First-principles data

AlB3N4 (Imm2) was studied in r2SCAN+rVV10, where its calculated band gap equals 2.83 eV.